DFT results

| Crystal | Symmetry | Theory | Result |
|---|---|---|---|
| SnAgGeO$_5$ | C2/c | r2SCAN shifted to the HSE06 gap | n at 589 nm along the indicatrix axis 5° from the crystallographic c axis 2.00; refractive index for 589 nm light polarised parallel to the b-axis 2.65; index of refraction at 589 nm approximately perpendicular to the bc-plane 2.87 |
| ScCs$_3$Cl$_6$ | C2/c | r2SCAN+rVV10 | minimum scandium–chlorine bond distance d$_{min}$ 2.48 Å; minimum cesium–chlorine bond distance d$_{min}$ 3.34 Å |
| ZnAgBa$_2$N | P2$_1$/m | r2SCAN+rVV10 | elastic tensor component C$_{46}$ 2.9 GPa |
| Ga$_2$SrBr$_6$ | R3 | r2SCAN+rVV10 shifted to the HSE06 gap | refractive index at 589 nm (E ⊥ c) 1.93; refractive index n$_c$ at 589 nm 1.92 |
| Ru$_3$MnZr$_4$ | P4/mmm | DFT (r2SCAN) | μ_0M_s 0.17 T; spin polarization at the Fermi level 1 % |
| RhPd$_3$Bi$_2$O$_8$ | P$\bar{1}$ | DFT (r2SCAN) | shear modulus 58.8 GPa; elastic modulus 151 GPa; Poisson's coefficient ν 0.28; density 9.06 g/cm3; B 106 GPa; universal anisotropy factor A$_U$ 0.53 |
| MnRbCsF$_6$ | F$\bar{4}$3m | r2SCAN+U | μ_0M_s 0.21 T |
| ordered Hg$_{0.25}$Cd$_{0.75}$Te | P$\bar{4}$m2 | r2SCAN+rVV10 | m$_n$* parallel to the (001) plane 0.071 m_0; effective mass of electrons along the crystallographic c axis 0.073 m_0 |
| IrRuYGe$_2$ | I$\bar{4}$m2 | DFT (r2SCAN) | mean Y Bader volume 15.3 Å3; mean Ru Bader volume 18.6 Å3; mean Ir Bader volume 21.6 Å3; mean Ge Bader volume 16.1 Å3 |
| HfMnO$_3$ | R$\bar{3}$ | r2SCAN+U | bulk modulus B$_0$ 161 GPa |
| TlPd$_5$Se | P4/mmm | DFT (r2SCAN) | Bader partial charge averaged over Pd sites -0.06 e; Bader partial charge averaged over Tl sites 0.46 e; Bader partial charge averaged over Se sites -0.17 e |
| WRbO$_2$F$_3$ | Imma | DFT (r2SCAN) | E above hull 12 meV/atom; atomisation energy per atom 5.22 eV per atom; density 4.98 g/cm3; E$_{form}$ (SOC) -2.780 eV per atom |